Computed values

ωB97M-V//ωB97X-D3(BJ) run on unimolecular decomposition of RuOBr(g) to RuO(g) and Br(g) (remark: not checked against measurements; a ground state's spin is unsure) finished: bond dissociation energy at 0 K = 3.05 eV
r2SCAN+rVV10 run on hydroxylated MgO(111), with 13.1 bridging OH per nm², band of the antisymmetric Mo-O stretch of O bonded to Mo (one mode per cell) at the reacting site after the step O-H* + MoO2Cl2 → O-MoO2Cl* + HCl, 0.9 nm² cell (remark: such values missed their lab check in r2SCAN+rVV10; the product may have lower forms) finished: harmonic frequency ω = 951 1/cm, vibrational wavenumber in the harmonic approximation with hydrogen exchanged for deuterium = 946 1/cm
ωB97M-V//ωB97X-D3(BJ) run on gas-phase dissociative ionization e⁻ + InMe2(iBu) → InMe(iBu)⁺ + CH3 + 2 e⁻ (remark: not checked against measurements) finished: thermochemical threshold Eth(0 K) = 8.30 eV
scalar-relativistic r2SCAN run on isolated system of one neutral aluminum atom and one neutral tantalum atom, lowest electronic state found finished: E_HOMO at R = 1.2 Å = -3.49 eV, E_HOMO at R = 1.3 Å = -4.05 eV, E_HOMO at R = 1.4 Å = -4.15 eV, E_HOMO at R = 1.5 Å = -4.25 eV, E_HOMO at R = 1.6 Å = -4.21 eV, E_HOMO at R = 1.8 Å = -4.10 eV
r2SCAN+rVV10//rev-vdW-DF2 run on IrSi [Pnma], (111) surface, outer planes as cut: Si/Ir/Si2/Ir at depths of 0.0/0.2/0.3/0.5 Å, axes: 5.6 × 3.3 × 6.3 Å (remark: not checked against measurements) finished: surface formation energy (at mid-range chemical potentials) = 2.1 J m⁻²
scalar-relativistic CCSD(T) run on isolated system of one neutral krypton atom and one neutral bismuth atom, lowest electronic state found, relative to the separate atoms (remark: not checked against measurements) finished: energy relative to the separated atoms at R = 0.45 Å = 4972.5 eV, energy relative to the separated atoms at R = 0.5 Å = 3552.0 eV, energy relative to the separated atoms at R = 0.6 Å = 1945.5 eV, energy relative to the separated atoms at R = 0.7 Å = 1150.3 eV, energy relative to the separated atoms at R = 0.8 Å = 704.5 eV, energy relative to the separated atoms at R = 0.9 Å = 439.8 eV
r2SCAN on r2SCAN+rVV10 geometries run on adsorbate-free Cu(111), intact adsorbed SH, coverage 1.14 per nm² finished: work function after adsorption = 4.78 eV
DFT-r2SCAN run on elemental silicon-I, defect pair of substitutional Ga and the H interstitial, charge 0, Cs symmetry, local vibrational mode: the highest of 2, mainly a stretch of Si-H (remark: rough, as the stretch pulls hard on its neighbours) finished: Δω_harm (H→D at the defect) = -649.8 1/cm, harmonic H/D frequency ratio with the defect's H replaced by D = 1.401
ωB97X-D3(BJ) run on reactant complex of the gas-phase reaction Hf(N(CH3)2)3Cp + SiH3OH → Hf(N(CH3)2)3(OSiH3) + CpH, singlet; second reactant: a molecular model of a lone silanol, in its smallest model; surface modeled: silica finished: ΔS with respect to the free reactants at 298 K and 1 bar = -225.7 J/(mol K), d(N–Si) of the additional bond between the reactants = 1.98 Å, Mayer bond order for the additional inter-reactant N-Si bond = 0.62, Hirshfeld fragment charge (first reactant) = 0.14 e
PBE0-D3(BJ)//ωB97X-D3(BJ) run on gas-phase ion-pair formation e⁻ + Zr(NEtMe) → Zr⁻ + NEtMe⁺ (rearranged) + e⁻ (remark: not checked against measurements; a ground state's spin is unsure; an atom's spin-orbit lowering may be too small) finished: thermochemical threshold Eth(0 K) = 8.15 eV
RPBE//rev-vdW-DF2 run on OH* on Si-terminated Mo₅Si₃(110) (remark: the same calculation in rev-vdW-DF2 missed its lab check) finished: energy of formation from H₂O(g) and H₂(g) = -0.59 eV
r2SCAN+rVV10 run on hydrogenated amorphous carbon with 36 atomic percent hydrogen (simulated as C₉₆H₅₄), reaction C=C + HF → C(F)-CH of one molecule with one C=C bond, at one 1.37 Å bond picked for a low product, with the attacked C bonded to 1 H and 2 C, and the double bond's other C to 3 C at angles of 108° and 127° to the bond (remark: not checked against measurements; the glass is a bond-switching model) finished: energy of the unreacted molecule adjacent to the bond vs. the isolated molecule and guest-free glass = -0.42 eV